{"formula": "Ba2Pt6InGe", "sg": "C2/m, monoclinic", "xc": "r2SCAN meta-GGA", "elastic tensor component C11 [GPa]": 134, "elastic tensor component C12 [GPa]": 76.5, "elastic tensor component C13 [GPa]": 75.2, "elastic tensor component C22 [GPa]": 153, "elastic tensor component C23 [GPa]": 70.5, "elastic tensor component C33 [GPa]": 136}
{"formula": "PdPt5Zn6", "sg": "P2/m, monoclinic", "xc": "r2SCAN meta-GGA", "elastic tensor component C46 [GPa]": 12.5}
{"formula": "Cu2MnInSe4", "sg": "I-42m, tetragonal", "xc": "r2SCAN meta-GGA", "elastic tensor component C11 [GPa]": 74.0, "elastic tensor component C12 [GPa]": 55.7, "elastic tensor component C13 [GPa]": 54.1, "elastic tensor component C33 [GPa]": 72.0, "elastic tensor component C44 [GPa]": 22.7, "elastic tensor component C66 [GPa]": 26.2}
{"formula": "Ba5SeS4", "sg": "Immm", "xc": "r2SCAN+rVV10", "elastic tensor component C44 [GPa]": 18.0, "elastic tensor component C55 [GPa]": 43.5, "elastic tensor component C66 [GPa]": 18.0}
{"formula": "Sc3OsC4", "sg": "C2/m, monoclinic", "xc": "r2SCAN meta-GGA", "elastic tensor component C44 [GPa]": 138, "elastic tensor component C55 [GPa]": 126, "elastic tensor component C66 [GPa]": 145, "elastic tensor component C15 [GPa]": 17.9, "elastic tensor component C25 [GPa]": 4.0, "elastic tensor component C35 [GPa]": 15.6}
{"formula": "chromium metaphosphate", "sg": "C2/c, monoclinic", "xc": "r2SCAN+U", "elastic tensor component C46 [GPa]": 5.5}
{"formula": "Sr3Sc2O5Br2", "sg": "I4/mmm, tetragonal", "xc": "r2SCAN+rVV10", "elastic tensor component C11 [GPa]": 163, "elastic tensor component C12 [GPa]": 86.5, "elastic tensor component C13 [GPa]": 32.2, "elastic tensor component C33 [GPa]": 59.3, "elastic tensor component C44 [GPa]": 38.2, "elastic tensor component C66 [GPa]": 80.5}
{"formula": "HfTa4Fe5", "sg": "P4/mmm, tetragonal", "xc": "r2SCAN meta-GGA", "elastic tensor component C11 [GPa]": 331, "elastic tensor component C12 [GPa]": 130, "elastic tensor component C13 [GPa]": 128, "elastic tensor component C33 [GPa]": 327, "elastic tensor component C44 [GPa]": 77.0, "elastic tensor component C66 [GPa]": 76.0}
{"formula": "Sr5Ag2", "sg": "C2/c, monoclinic", "xc": "r2SCAN meta-GGA", "elastic tensor component C46 [GPa]": -1.7}
{"formula": "Y3ScCSb2", "sg": "Immm, orthorhombic", "xc": "r2SCAN meta-GGA", "elastic tensor component C11 [GPa]": 160, "elastic tensor component C12 [GPa]": 32.8, "elastic tensor component C13 [GPa]": 46.8, "elastic tensor component C22 [GPa]": 158, "elastic tensor component C23 [GPa]": 35.1, "elastic tensor component C33 [GPa]": 161}
{"formula": "FeIr2", "sg": "C2/m, monoclinic", "xc": "r2SCAN meta-GGA", "elastic tensor component C11 [GPa]": 489, "elastic tensor component C12 [GPa]": 206, "elastic tensor component C13 [GPa]": 149, "elastic tensor component C22 [GPa]": 421, "elastic tensor component C23 [GPa]": 219, "elastic tensor component C33 [GPa]": 469}
{"formula": "NiMnV2O7", "sg": "C2, monoclinic", "xc": "r2SCAN+U", "elastic tensor component C11 [GPa]": 129, "elastic tensor component C12 [GPa]": 98.8, "elastic tensor component C13 [GPa]": 109, "elastic tensor component C22 [GPa]": 149, "elastic tensor component C23 [GPa]": 102, "elastic tensor component C33 [GPa]": 194}